Computed values

Within r2SCAN+rVV10, triclinic HgSbAsS₄ in P1 is found to have a volume of 24.4 A^3/atom. tetragonal BaSr₂TiO₅ in P4/mmm was studied in r2SCAN, where its volume equals 15.4 A^3/atom.